DFT results

Compound, Space group, Method, Result
tetragonal Cd₄S₂SeTe, P4̄m2, DFT (PBEsol), elastic stiffness coefficient c33 63.25 GPa; elastic stiffness coefficient c44 21.17 GPa; isotropic Poisson ratio (VRH) 0.366; isotropic aggregate VP 3.699 km s⁻¹; vt (polycrystal) 1.701 km s⁻¹; Debye temperature from elastic constants 188.5 K
trigonal HfTi₂C₃, P3̄m1, DFT (PBEsol), elastic stiffness coefficient c33 534.1 GPa; elastic stiffness coefficient c44 140.1 GPa; isotropic Poisson ratio (VRH) 0.329